α-quartz germanium(IV) oxide in P3121, F_O-V_O, charge 0, spin 1/2, about C1 symmetry, nucleus: O with 2 Ge at 1.73 to 1.78 Å, 1.78 Å from the atom with the most spin, the higher in isotropic coupling's size of 2 such
functional: PBEsol on HSE06 geometries
remark: this charge is never the stable one
Fermi contact hyperfine coupling a_iso of ¹⁷O: -57.0 MHz
uniaxial hyperfine constant b of the oxygen-17 nucleus (A∥ = a + 2b): -12.4 MHz
¹⁷O quadrupolar coupling constant C_Q: -6.92 MHz
∫(ρ↑ − ρ↓) dV over the atom's Voronoi cell: 0.080 electrons